DFT results

rev-vdW-DF2//r2SCAN+rVV10 gives CoCp(CO)2 adsorbed on hydroxylated α-Al2O3(0001), with 15.3 bridging OH per nm² (coverage 0.73 per nm², intact) (remark: not checked against measurements) an E$_{slab}$+ads − E$_{slab}$ − E$_{ads}$,free of -0.71 eV.